Computed values

fluorinated monoclinic HfO2(-111), with 18.3 F per nm², C atom (bonded to 3 H and N; one of 6 alike) of intact adsorbed ZrCp(NMe2)3, coverage 0.76 per nm² | PBEsol ΔSCF on r2SCAN+rVV10 geometries (remark: not checked against measurements; the surface is metastable, as it has a lower form; partly dissociated, with a bond stretched by over 18%; a bond of the surface opens) | XPS chemical shift of C 1s relative to carbon bonded to 3 H and N in gaseous cyclopentadienyl tris(dimethylamino)zirconium 1.27 eV
bare (110)-oriented tantalum surface, C atom (in C8H13Pt; bonded to H, 2 C and Pt, and to Ta of the surface) of reacted Pt(MeCp)Me3 (split into C8H13Pt (on Ta) and CH3 (on Ta)), adsorption density 0.81 nm⁻² | r2SCAN ΔSCF on r2SCAN+rVV10 geometries (remark: not checked against measurements; other products may be lower) | core-level C 1s binding-energy shift (relative to C bonded to H, 2 C and Pt in gaseous Pt(MeCp)Me3, a mean over 2 such atoms, after adding the adsorbate-free surface's work function) -1.03 eV | initial-state part of the C 1s shift (relative to C bonded to H, 2 C and Pt in gaseous Pt(MeCp)Me3, a mean over 2 such atoms, after adding the adsorbate-free surface's work function) 1.17 eV | final-state (screening) part of the C 1s shift (relative to C bonded to H, 2 C and Pt in gaseous Pt(MeCp)Me3, a mean over 2 such atoms, after adding the adsorbate-free surface's work function) -2.20 eV
β-Si<sub>3</sub>N<sub>4</sub> (0001) facet functionalized with NH<sub>2</sub> at 6.0/nm² and NH at 6.0/nm², C atom (in a molecule with no bond to the surface; bonded to 4 C; one of 2 alike) of intact adsorbed 2,2,6,6-tetramethyl-3,5-heptanedione (enol), adsorption density 0.67 nm⁻² | HSE06 ΔSCF on r2SCAN+rVV10 geometries (remark: not checked against measurements) | core-level C 1s binding-energy shift (relative to C bonded to 4 C in gaseous Hthd, a mean over 2 such atoms) -0.90 eV
amorphous InGaZnO<sub>4</sub> with a surface OH density of 6.9 nm⁻², C atom (in C2H7O3Sn; bonded to 3 H and O; one of 2 alike) of the adsorbed product of the step O-Sn(OMe)3* + H2O → O-Sn(OH)(OMe)2* + MeOH (earlier: Sn(OMe)4 monomer binds at O-H and loses OMe as MeOH), adsorption density 0.86 nm⁻² | PBEsol ΔSCF on r2SCAN+rVV10 geometries (remark: not checked against measurements; one small patch, and a learned potential made the glass; the surface is metastable, as it has a lower form; the product may have lower forms) | core-level C 1s binding-energy shift (relative to C bonded to 3 H and O in gaseous Sn(OMe)4) -1.21 eV
bare Ir(111), C atom (bonded to O and 3 C) of intact adsorbed tBuOH, coverage 0.98 per nm² | PBEsol ΔSCF on r2SCAN+rVV10 geometries (remark: not checked against measurements) | core-level C 1s binding-energy shift (relative to C bonded to O and 3 C in gaseous tBuOH, after adding the adsorbate-free surface's work function) -0.24 eV
AlN(0001), with three F for every four top Al atoms, C atom (bonded to 2 H, C and S) of intact adsorbed EtSH, coverage 1.00 per nm² | HSE06 ΔSCF on r2SCAN+rVV10 geometries (remark: not checked against measurements; the slab has an unscreened polarization field; a bond of the surface opens) | core-level C 1s binding-energy shift relative to C bonded to 2 H, C and S in gaseous EtSH 0.37 eV
corundum (Al<sub>2</sub>O<sub>3</sub>), Ca–C complex (Ca<sub>Al</sub>–C<sub>Al</sub>), charge -2, atom: C with 2 O at 1.32 to 1.40 Å, 1 Al at 2.25 Å and 1 Ca at 2.79 Å, part of the defect | PBEsol ΔSCF on r2SCAN geometries (remark: such values missed their lab check; less sure, as charge may have moved towards the hole) | C 1s binding energy minus that of carbon substituting for aluminum in charge state +1 -4.67 eV
(OH + H)/Si(100)-(2×1) (one pair per dimer, all OH on one side of the row), C atom (in a molecule with no bond to the surface; bonded to 3 H and Si; one of 6 alike) of intact adsorbed SiMe3(NHSiMe3), adsorption density 0.85 nm⁻² | PBEsol ΔSCF on r2SCAN+rVV10 geometries (remark: not checked against measurements; the surface is metastable, as it has a lower form) | core-level C 1s binding-energy shift (relative to C bonded to 3 H and Si in gaseous SiMe3(NHSiMe3)) -0.71 eV
(101) surface of α-cristobalite SiO<sub>2</sub> with a single-silanol density of 4.9 nm⁻², C atom (in C10H28GeO2SbSi2; bonded to 3 H and Si; one of 6 alike) of the adsorbed product of the step O-Ge(OEt)3* + Sb(SiMe3)3 → O-Ge(OEt)2(Sb(SiMe3)2)* + SiMe3(OEt) (earlier: Ge(OEt)4 binds at O-H and loses OEt as EtOH), adsorption density 0.61 nm⁻² | r2SCAN ΔSCF on r2SCAN+rVV10 geometries (remark: not checked against measurements; the product may have lower forms; less sure, as electrons probably drifted into a level that the hole pulls down) | core-level C 1s binding-energy shift (relative to C bonded to 3 H and Si in gaseous Sb(SiMe3)3) 0.14 eV | final-state (screening) part of the C 1s shift (relative to C bonded to 3 H and Si in gaseous Sb(SiMe3)3) -0.62 eV
pristine InP (110) facet, C atom (in C6H18HfN3; bonded to 3 H and N; one of 6 alike) of the adsorbed product of the step Hf(NMe2)4 → Hf(NMe2)3* + NMe2*, adsorption density 0.68 nm⁻² | HSE06 ΔSCF on r2SCAN+rVV10 geometries (remark: not checked against measurements; the product may have lower forms) | carbon 1s core-electron binding-energy shift relative to C bonded to 3 H and N in gaseous Hf(NMe2)4, averaged over 8 such atoms -0.02 eV
pristine MgO (100) facet, C atom (bonded to 3 H and N; one of 8 alike) of intact adsorbed Zr(NMe2)4, adsorption density 0.71 nm⁻² | PBEsol ΔSCF on r2SCAN+rVV10 geometries (remark: not checked against measurements) | ΔE<sub>B</sub> C 1s relative to Zr(NMe2)4 in the gas phase, C with 3 H and N neighbours, averaged over 8 atoms -0.86 eV
amorphous Ta<sub>2</sub>O<sub>5</sub> with a surface OH density of 4.7 nm⁻², C atom (in C4H12N2Ti; bonded to 3 H and N; one of 4 alike) of the adsorbed product of the step O-H* + O-Ti(NMe2)3* → (O)2Ti(NMe2)2* + HNMe2 (earlier: Ti(NMe2)4 binds at O-H and loses NMe2 as HNMe2), adsorption density 0.79 nm⁻² | HSE06 ΔSCF on r2SCAN+rVV10 geometries (remark: not checked against measurements; one small patch, and a learned potential made the glass; the surface is metastable, as it has a lower form; the product may have lower forms) | C 1s core-level shift referenced to C with 3 H neighbours and one N neighbour in Ti(NMe2)4 vapour, averaged over 8 such atoms -0.84 eV
SiO<sub>2</sub>/4H-SiC(1-100), C atom (bonded to 1 C at 1.29 Å and 2 Si at 1.84 to 1.86 Å; bonded to the added C; 0.7 Å into the amorphous SiO2 from the interface) at interstitial C (charge +2; 1.6 Å into the amorphous SiO2 from the interface) in a stack | PBEsol ΔSCF on HSE06 geometries (remark: atoms' shifts narrowly missed their lab check; one small model of the interface; includes a wider rearrangement of the stack; atoms move off their sites) | C 1s core-level shift relative to the same atom in the defect-free structure 0.02 eV | ΔE<sub>B</sub>^initial(C 1s) vs. the same atom without the defect -0.47 eV | final-state (screening) contribution to the C 1s binding energy shift relative to the same atom in the defect-free structure 0.49 eV
clean Y<sub>2</sub>O<sub>3</sub>(111) (bixbyite, space group Ia-3), C atom (in CHO2; bonded to H and 2 O) of reacted HCOOH (split into CHO2 (on Y) and H (on O)), adsorption density 0.52 nm⁻² | r2SCAN ΔSCF on r2SCAN+rVV10 geometries (remark: not checked against measurements; other products may be lower; less sure, as electrons probably drifted into a level that the hole pulls down) | E<sub>B</sub>(C 1s) − E<sub>B</sub>(C 1s of gaseous HCOOH, site bonded to H and 2 O) -2.16 eV | carbon 1s shift, final-state (screening) part, relative to C bonded to H and 2 O in gaseous HCOOH -2.10 eV
diamond (C), N–Be complex (N<sub>C</sub>–Be<sub>C</sub>), charge -1, atom: C with 3 C at 1.51 Å and 1 Be at 1.64 Å, 1.6 Å from the defect | r2SCAN ΔSCF (remark: such values missed their lab check; one k-point can split like atoms by about 0.3 eV) | C 1s core-level shift relative to the perfect crystal -3.35 eV | C 1s initial-state CLS vs. defect-free bulk -3.48 eV | final-state relaxation contribution to the C 1s BE shift from the perfect-lattice value 0.13 eV
pristine Cu<sub>2</sub>O (111) facet, C atom (bonded to 2 H, O and C) of intact adsorbed EtOH, adsorption density 0.81 nm⁻² | HSE06 ΔSCF on r2SCAN+rVV10 geometries (remark: not checked against measurements; another termination may be more stable; the surface is metastable, as it has a lower form; includes a rearrangement of the slab; less sure, as electrons probably drifted into a level that the hole pulls down) | C 1s CLS relative to the free EtOH molecule, C bound to 2 H, O and C -0.13 eV
bare (110)-oriented molybdenum surface, C atom (bonded to H and 2 C, and to 2 Mo of the surface; one of 3 alike) of intact adsorbed MgCp2, adsorption density 0.89 nm⁻² | r2SCAN ΔSCF on r2SCAN+rVV10 geometries (remark: not checked against measurements; partly dissociated, with a bond stretched by over 18%) | core-level C 1s binding-energy shift (relative to C bonded to H, 2 C and Mg in gaseous MgCp2, after adding the adsorbate-free surface's work function) -1.23 eV | initial-state part of the C 1s shift (relative to C bonded to H, 2 C and Mg in gaseous MgCp2, after adding the adsorbate-free surface's work function) 1.70 eV | final-state (screening) part of the C 1s shift (relative to C bonded to H, 2 C and Mg in gaseous MgCp2, after adding the adsorbate-free surface's work function) -2.93 eV
bare (111)-oriented copper surface, C atom (bonded to 3 H and C; one of 3 alike) of intact adsorbed (3-aminopropyl)triethoxysilane, adsorption density 0.67 nm⁻² | PBEsol ΔSCF on r2SCAN+rVV10 geometries (remark: not checked against measurements) | core-level C 1s binding-energy shift (relative to C bonded to 3 H and C in gaseous APTES, after adding the adsorbate-free surface's work function) -0.84 eV
Ru(0001), with a quarter layer of O in hcp hollows (2×2), C atom (in C13H17HfO; bonded to H, 2 C and Hf; one of 8 alike) of reacted Hf(MeCp)2Me(OMe) (split into C13H17HfO (on O) and CH3 (on Ru)), coverage 0.57 per nm² | RPBE ΔSCF on r2SCAN+rVV10 geometries (remark: not checked against measurements; other products may be lower; a charge-transfer final state, so the main line may lie higher) | core-level C 1s binding-energy shift (relative to C bonded to H, 2 C and Hf in gaseous Hf(MeCp)2Me(OMe), a mean over 8 such atoms, after adding the adsorbate-free surface's work function) -0.10 eV
4H-SiC in P63mc, Be on Si's site next to F on C's site, 4H polytype, charge +1, on the C site with 4 Si at 1.89 Å and the Si site with 4 C at 1.89 to 1.90 Å, atom: C with 1 Be at 1.80 Å and 3 Si at 1.84 to 1.85 Å, 1.8 Å from the defect | PBEsol ΔSCF on r2SCAN geometries (remark: such values missed their lab check) | C 1s BE shift referenced to the same crystallographic site in the pristine host -0.43 eV | C 1s core-level shift with respect to the site-averaged pristine bulk value -0.46 eV
bare bixbyite In2O3(111), C atom (bonded to H, 2 C and Hf; one of 5 alike) of intact adsorbed HfCp(NMe2)3, coverage 0.56 per nm² | PBEsol ΔSCF on r2SCAN+rVV10 geometries (remark: not checked against measurements; at best metastable, as a reacted form is lower) | ΔE<sub>B</sub>(C 1s) vs. C bonded to H, 2 C and Hf in HfCp(NMe2)3(g) 0.07 eV
hydroxylated hexagonal La2O3(0001), with 10.0 OH per nm², C atom (bonded to H and 2 C; one of 5 alike) of intact adsorbed aniline, coverage 0.83 per nm² | PBEsol ΔSCF on r2SCAN+rVV10 geometries (remark: not checked against measurements; one of several forms of this termination; the surface is metastable, as it has a lower form; a bond of the surface opens; a little less sure, as it converged slowly) | core-level C 1s binding-energy shift relative to C bonded to H and 2 C in gaseous aniline, a mean over 5 such atoms -1.05 eV
clean Si-Co-Si trilayer-terminated CoSi<sub>2</sub>(111), C atom (bonded to H, 2 C and Zr) of intact adsorbed ZrCp(NMe2)3, adsorption density 0.91 nm⁻² | RPBE ΔSCF on r2SCAN+rVV10 geometries (remark: not checked against measurements; partly dissociated, with a bond stretched by over 18%; a charge-transfer final state, so the main line may lie higher) | core-level C 1s binding-energy shift (relative to C bonded to H, 2 C and Zr in gaseous ZrCp(NMe2)3, after adding the adsorbate-free surface's work function) -0.71 eV
bare (111)-oriented nickel surface, C atom (in C2H5; bonded to 3 H and C) of the adsorbed product of the step ZnEt2 → ZnEt* + Et*, adsorption density 1.20 nm⁻² | RPBE ΔSCF on r2SCAN+rVV10 geometries (remark: not checked against measurements; the product may have lower forms) | C 1s core-level shift vs. C bonded to 3 H and C in gaseous DEZ (adsorbate-free surface work function added) -1.08 eV